Q: What does HSE06-D3(BJ)//r2SCAN+rVV10 give for the etch step (*Ge)SiBr3 → *GeBr + SiBr2(g) (SiBr2 leaving) on Ge(111):H (1 H per top Ge) (1.25 nm² supercell) (remark: r2SCAN+rVV10 missed its lab check on barriers; the saddle may be that of another motion)?
A: The reaction barrier is 1.79 eV, the activation energy of the reverse reaction starting from the adsorbed products is 0.27 eV and the overall energy barrier (largest increase from any state to a subsequent one, including desorption) is 2.24 eV.

Task: estimate the PBEsol ΔSCF on r2SCAN+rVV10 geometries result for an F atom (bonded to C; one of 6 alike) of intact adsorbed hexafluorobutadiene on bare Si0.5Ge0.5(100), with buckled dimers (p(2×2)) (coverage 0.82 per nm²) (remark: its lab check passed, but had no case like this; one random arrangement of the alloy).
Answer: E_B(F 1s) (adsorbate-free surface E_vac = 0, calibrated to one experimental line) 691.24 eV

Task: estimate the r²SCAN result for Hf diffusion along the coincidence interface of Cu(111) with Ta-terminated WC-type TaN(0001) (matched at 4:3 surface cells, rotated by 30°, TaN strained by -0.6% and -0.6%) (remark: this method missed its lab check; an idealized interface; may depend on the cell's width).
Answer: activation energy Q for diffusion parallel to [-101], incl. any defect formation 0.94 eV, activation energy Q for diffusion parallel to [1-21], incl. any defect formation 0.94 eV, minimum activation energy over directions, referenced to bulk diffusion -0.70 eV and minimum Q_gb plus segregation energy, relative to lattice diffusion -0.86 eV

Task: estimate the r2SCAN+rVV10 result for the etch step (*Si)2(*SiH)SiH + F2(g) → (*Si)2SiHF + *SiHF (F2 breaking the Si-Si dimer bond; biaxially strained by -2%) on Si(100)(2×1) with two H atoms per dimer (one on each Si) (1.14 nm² supercell) (remark: not checked against measurements; the molecule's second half may instead land elsewhere or escape).
Answer: energy change on forming the product from the separated reactants -7.80 eV

Q: What does r2SCAN molecular dynamics give for the recoil ejection of SiCl3 from the surface of Cl-substituted α-quartz SiO2(0001) (9.7 geminal silanols nm⁻² before, 9.7 nm⁻² OH → Cl) (individual trajectory after a 15.58 eV surface-normal kick toward the vacuum on SiCl3 as a whole, linked to the slab by 1 Si–O bond, its Si located 1.94 Å below the uppermost atom, 1.44 nm² cell at 0 K)?
A: The force pulling the SiCl3 fragment back toward the surface at 12.5 fs is 4.66 eV/Å, the force pulling the SiCl3 fragment back toward the surface at 24.04 fs is 5.88 eV/Å, the force pulling the SiCl3 fragment back toward the surface at 36.37 fs is 6.35 eV/Å, the force pulling the SiCl3 fragment back toward the surface at 52.99 fs is 5.65 eV/Å, the force pulling the SiCl3 fragment back toward the surface at 72.79 fs is 5.35 eV/Å and the force pulling the SiCl3 fragment back toward the surface at 111.79 fs is 4.11 eV/Å.

Q: What does DD-PBE0 on HSE06 geometries give for Zr on Hf's site next to interstitial H in monoclinic HfO2 (P21/c) (charge 0, spin 1/2, about C1 symmetry, nucleus: O with 3 Hf at 2.13 to 2.26 Å and 1 Zr at 2.17 Å, 2.17 Å from the atom with the most spin) (remark: this charge is never the stable one; the sign means little, as η is near 1)?
A: The nuclear quadrupole coupling constant of ¹⁷O is 0.50 MHz.

Task: estimate the r2SCAN+rVV10 result for a surface Cu atom (bonded to H and O; 0.8 Å below the adsorbate-free surface's top heavy atom) beside reacted trisilylamine (split into H8NSi3 (on Cu and O) and H (on Cu)) on bare Cu2O(111) (coverage 0.81 per nm²) (remark: another termination may be more stable; the surface is metastable, as it has a lower form; other products may be lower).
Answer: Cu-H bond distance 1.69 Å and Cu-O bond distance 1.93 Å

Task: estimate the LAK on r2SCAN geometries result for an O atom (bonded to 3 Ga at 1.83 to 1.92 Å) (the 3rd highest in coupling of 3 such) in amorphous oxide of Ga and Zn in the atomic ratio 5:1 (no defects, quench #6) (remark: such values missed their lab check; a learned potential made the glass).
Answer: oxygen-17 quadrupolar coupling C_Q 4.09 MHz